Simulation summary

r2SCAN predicts that La4SnPbO10 [P2/m] (+1.5% uniaxial strain along [010]) has a conduction-band effective mass of 0.46 m0.
PBEsol predicts that Pt4CoAl5 [P4/mmm] has a single-crystal elastic constant C13 of 193.6 GPa, a single-crystal elastic constant C33 of 218.4 GPa, a single-crystal elastic constant C44 of 93.52 GPa, a max. atomic spin moment ms of 0.688 μB and a νH of 0.401.
HSEsol gives CdHgSeTe [R3m, no. 160] (cell parameters taken from HgZnSeTe) a theoretical bandgap of 0.2 eV.
HSE06 predicts that Zr3Pb2O8 [C2/m, no. 12] (cell parameters taken from Ca2Zr3O8) has a theoretical bandgap of 4.1 eV.
LDA gives hexagonal mercuric oxide a conduction-band effective mass of 2.00 m0.
r2SCAN gives In2CuLiSe2S2 [C2, no. 5] a theoretical minimum direct energy gap of 0.991 eV.
PBEsol predicts that Ag4Pd2Ti [C2/m, no. 12] has an average volume per atom of 16 Å³ per atom.
r2SCAN predicts that Sn6Si3C [R3m, no. 160] has an average volume per atom of 26 Å³ per atom.
r2SCAN predicts that Ge5SSe3Te [I4mm, no. 107] has an average volume per atom of 23 Å³ per atom.
PET-OMat-S (machine-learned potential) gives PdCo5Fe [R3m, no. 160] (uniaxially strained by -2.4% along [11-20]) an average volume per atom of 12 Å³ per atom.
LDA gives Ge3Bi2Se2Te4 [R3m] (remark: doubtful: it includes the strain energy of another functional's geometry) a ΔEf of -0.1 eV/atom.
PBEsol predicts that La2CaBa3N4 [Pm, no. 6] has an average volume per atom of 25 Å³ per atom.
MACE-MPA-0+D3(BJ) (machine-learned potential) predicts that ordered Al0.5Ga0.5N [P3m1, no. 156] (uniaxially strained by +2.4% along [0001]) has a strain energy of 6.971 meV/atom and an applied uniaxial stress (σ > 0 for tension) of 8.574 GPa.
r2SCAN+D3(BJ) predicts that As10Te3 [R-3m, no. 166] has an average volume per atom of 24 Å³ per atom.
PET-OMat-S (machine-learned potential) gives Ni2CoV2Si4 [P3m1, no. 156] an average volume per atom of 14 Å³ per atom.
PBEsol predicts that SnGe5SeTe5 [Cm, no. 8] (uniaxially strained by +1.5% along [001]) (remark: doubtful) has a hole conductivity effective mass (directional harmonic mean) of 0.140 m0.